CrZrCN (space group R3m, rhombohedral) was studied in PBEsol (remark: not the ground state), where its formation energy equals -0.76 eV per atom.
Within LAK, IrGe2 (space group P6/mmm, hexagonal) is found to have a formation energy of 0.76 eV per atom.
HfCu3Se2S2 (space group Cmm2) was studied in r2SCAN+SOC, where its calculated band gap equals 0.00 eV.
ScAuGe (space group P6_3mc, hexagonal) (+1% uniaxial strain along [11-20]) was studied in rev-vdW-DF2, where its density of states within about 0.2 eV of the Fermi level equals 0.319 states/eV per atom, its energy relative to the unstrained cell equals 0.681 meV/atom and its uniaxial stress, positive in tension equals 1.156 GPa.